Calculated properties

- the gas-phase dissociative electron attachment e⁻ + TiCl3(hmds) → TiCl2(hmds) + Cl⁻, hmds: bis(trimethylsilyl)amido: r2SCAN-D4//ωB97X-D3(BJ) (remark: not checked against measurements) thermodynamic threshold (T = 0 K) 0.72 eV
- bare (111)-oriented gold surface, ordered monolayer of the carboxylic acid C12H24O2 (R-COOH → RCOO* + ½ H2, R = undecyl), 4.58 molecules per square nanometre, with 1 in the computational cell: optB88-vdW on rev-vdW-DF2 geometries (remark: not checked against measurements; without the herringbone reconstruction) ΔE_rxn per molecule (vs uncoated surface + gas, negative if favourable) -1.04 eV
- thermal ALD growth of Rh on the Rh(100) surface by alternating (η5-C5H5)Rh(η4-C4H6) and O2 pulses, doses: 10 Pa for 2 s then 100 Pa for 10 s, with 5 s purges: a mean-field microkinetic model on optB88-vdW//rev-vdW-DF2 (worse than guessing on published processes) (remark: this model missed its lab check; the precursor already loosens a ligand as it lands; the model has no sink for the precursor's carbon, so any that stays limits growth; saturation is unsure, as dense layers rebuild the surface; no growth of Rh, with solid RhO2 favoured; that may be false, as this functional puts deposition too far uphill) net Rh growth per cycle at 100 °C 0.010 atoms/nm²
- fluorinated monoclinic HfO2(-111) with 18.3 F per nm², after 4.6 exchanges per nm² of O for 2 F, one impact of a neutral 50 eV Ar atom, at normal incidence, lateral offsets 0.85 Å from F (2.1 Å down from the top) and 1.61 Å from Hf (2.9 Å down from the top), surface at 0 K, at F_max on the projectile: PBEsol on r2SCAN geometries (remark: not checked against measurements; one trajectory, not a mean) P.E. w.r.t. the resting slab and a non-interacting projectile 11.77 eV
- one C atom on free-standing graphene with a divacancy rebuilt as three pentagons and three heptagons: rev-vdW-DF2 on r2SCAN+rVV10 geometries (remark: barely checked against measurements) adsorption energy at the most favorable site (isolated-atom reference, positive if exothermic) 4.36 eV, energy of the deepest site relative to adsorption on the pristine sheet -3.02 eV
- the reaction Si3H8* → SiH3SiH2* + SiH3* on Si-terminated NiSi2(111) precovered with 7.8 CO per nm², 1.15 nm² cell: harmonic transition-state theory on rev-vdW-DF2 (remark: this method missed its lab check on clean surfaces' barriers; the layer has a lower arrangement that the search missed; counts from the reactant's rearranged layer; the top may be too high, as its layer is in a higher form than the reactant's; the layer is metastable; only an estimate, as no saddle converged) log10 of the reactive uptake coefficient at 300 °C, excluding site blocking by the layer -13.7
- sulfur-doped SnO2 (P42/mnm) with [S_O] = 5.7×10²⁰ cm⁻³ (1.04% of that sublattice), periodic array of neutral dopants, undoped r2SCAN lattice, site symmetry m, no SOC: LAK on r2SCAN geometries (remark: not checked against measurements; another form is close in energy, and other methods may prefer it) doping shift ΔEv of the lowest-energy component of the split VB edge -0.054 eV, SW of the lowest VBM sublevel 83 %, valence band edge shift due to doping (second split component from the bottom) 0.319 eV, weight of the second-lowest split VBM level in the spectral function 13 %
- amorphous Ga-Zn oxide (Ga:Zn = 5:1), Ga atom (neighbours O at 1.79, 1.87 and 1.94 Å; nearest metal Ga at 3.01 Å; 1.7 Å from the defect) at an O vacancy (charge +1; the missing O was bonded to 3 Ga; nearest metals Ga at 1.5 Å, Ga at 1.7 Å, Ga at 3.0 Å, Ga at 3.2 Å and Ga at 3.6 Å): r²SCAN (remark: a learned potential made the glass; this form is never the stable one in HSE06) local s spin magnetization inside the PAW sphere 0.041 electrons, p-orbital spin population in the atom's PAW sphere 0.064 electrons, spin-up minus spin-down d occupation in the atom's PAW sphere 0.017 electrons
- low quartz (silicon dioxide), Li interstitial defect next to Sn on the Si site, lowest formation energy configuration for each q: r²SCAN (remark: not checked against measurements) relaxation volume in charge state 0 33.0 Å3
- elementary step Cu(acac)2(ads) → Cu(CH3C(O)CHC(CH2)O)(acac)(ads) + H(ads) on the Al-terminated (001) surface of θ-CuAl2 precovered with 1.6 CH3CH(CH2)CH3 per nm², 1.83 nm² cell, acac: acetylacetonate: harmonic transition-state theory on rev-vdW-DF2 (remark: this method missed its lab check on clean surfaces' barriers; the surface itself rearranges; counts from the reactant's rearranged layer; may be too fast, as any rise to the separated fragments isn't counted) log10 of the reactive uptake coefficient at 300 °C, excluding site blocking by the layer 0.0
- cubic yttrium(III) oxide (Ia-3), missing O atom next to Hf on the Y site, charge 0, spin 1/2, on the Y site with 6 O at a mean 2.28 Å, about C1 symmetry, nucleus: O with 4 Y at 2.22 to 2.29 Å, 4.28 Å from the atom with the most spin: r2SCAN on HSE06 geometries quadrupolar coupling constant χ of oxygen-17 -0.86 MHz, ∫(ρ↑ − ρ↓) dV over the atom's Voronoi cell 0.052 electrons
- gaseous Si(O)H2, name: dihydridooxosilicon: binary-encounter-Bethe (BEB) theory on G0W0 levels//ωB97X-D3(BJ) (remark: this method missed its lab check) total electron-impact ionization cross section at the peak 5.61 Å²